Simulation summary

PBEsol+DMFT run on (001) Mn6Co5Pt surface (space group Immm), t_film = 6.1 Å finished: largest persistent d-electron local moment in the paramagnet = 3.774 μB, maximum short-time (τ = 0) d-shell moment = 3.884 μB
PBEsol+DMFT run on (10-10) TaCrN surface (space group P31m), t_film = 8.7 Å finished: largest persistent d-electron local moment in the paramagnet = 2.992 μB, maximum short-time (τ = 0) d-shell moment = 3.342 μB
PBEsol+DMFT run on ZrVCo4 (space group F-43m), Co(V)^{0}, 24-atom supercell finished: largest persistent d-electron local moment in the paramagnet = 1.291 μB, maximum short-time (τ = 0) d-shell moment = 2.285 μB
PBEsol+DMFT run on tetragonal scheelite BiVO4 (space group I41/a), Co substituting for Bi, 1 in 4 finished: largest persistent d-electron local moment in the paramagnet = 3.710 μB, maximum short-time (τ = 0) d-shell moment = 3.749 μB
PBEsol+DMFT run on Pt2In3 (space group P-3m1), Fe(In) (6-fold site), dopant: Fe, 16.7% finished: largest persistent d-electron local moment in the paramagnet = 2.931 μB, maximum short-time (τ = 0) d-shell moment = 3.034 μB
PBEsol+DMFT run on ScNiLiAl (space group Imm2) finished: largest persistent d-electron local moment in the paramagnet = 0.092 μB, maximum short-time (τ = 0) d-shell moment = 1.012 μB, m*/m_band = 1.102
PBEsol+DMFT run on YMnCrSi2 (space group I-4m2), neutral Y-on-Cr antisite, 25-atom cell finished: largest persistent d-electron local moment in the paramagnet = 2.586 μB, maximum short-time (τ = 0) d-shell moment = 3.011 μB
PBEsol+DMFT run on LaMoN2 (space group P4/mmm) finished: largest persistent d-electron local moment in the paramagnet = 0.178 μB, maximum short-time (τ = 0) d-shell moment = 1.736 μB, m*/m_band = 1.154
PBEsol+DMFT run on V2CoNiSi2 (space group R-3m), Si(Ni)^{0}, 24-atom supercell finished: largest persistent d-electron local moment in the paramagnet = 0.810 μB, maximum short-time (τ = 0) d-shell moment = 2.073 μB
PBEsol+DMFT run on AuAl (space group Pnma), Fe substituting for Au, 6.25% Fe finished: largest persistent d-electron local moment in the paramagnet = 1.391 μB, maximum short-time (τ = 0) d-shell moment = 2.006 μB
PBEsol+DMFT run on (010) TiW2NbO8 surface (space group Cmm2), t_film = 6.9 Å finished: largest persistent d-electron local moment in the paramagnet = 0.160 μB, maximum short-time (τ = 0) d-shell moment = 1.453 μB, m*/m_band = 1.049
PBEsol+DMFT run on triclinic CuWO4, Ir(Cu), 1 of 4 replaced (remark: not the ground state) finished: largest persistent d-electron local moment in the paramagnet = 0.809 μB, maximum short-time (τ = 0) d-shell moment = 0.973 μB
PBEsol+DMFT run on Fe2NiAl3 (space group P4/mmm), Zn substituting for Al (next to 6 Al, 4 Fe and 4 Ni), 1 in 12 finished: largest persistent d-electron local moment in the paramagnet = 0.592 μB, maximum short-time (τ = 0) d-shell moment = 1.734 μB
PBEsol+DMFT run on La3TiAlS7 (space group P6_3), Sn(Al), 1 of 4 replaced finished: largest persistent d-electron local moment in the paramagnet = 1.605 μB, maximum short-time (τ = 0) d-shell moment = 2.016 μB
PBEsol+DMFT run on PdPt3Ge2 (space group Pmc2_1) finished: largest persistent d-electron local moment in the paramagnet = 0.014 μB, maximum short-time (τ = 0) d-shell moment = 0.719 μB, m*/m_band = 1.005
PBEsol+DMFT run on La2YNi2B2N3 (space group I4/mmm), O substituting for N (next to 1 B), 1 in 15 finished: largest persistent d-electron local moment in the paramagnet = 0.024 μB, maximum short-time (τ = 0) d-shell moment = 0.784 μB